Calculated properties

gaseous tantalum pentafluoride (TaF5), F atom (bonded to Ta; F-Ta 1.84 Å; one of 3 alike), isolated molecular species; HSE06 ΔSCF on r²SCAN+rVV10 geometries (remark: its lab check passed, but lacked some of these elements); F 1s ionization potential (IP, relative to vacuum, aligned to one experimental line) 693.48 eV; F 1s binding energy minus that of F bonded to H in gaseous HF -0.83 eV
gaseous phosphorus trifluoride (PF3), F atom (bonded to P; one of 3 alike), isolated molecular species; PBEsol ΔSCF on r²SCAN+rVV10 geometries; F 1s ionization potential (IP, relative to vacuum, aligned to one experimental line) 694.07 eV; F 1s binding energy minus that of F bonded to H in gaseous HF -0.24 eV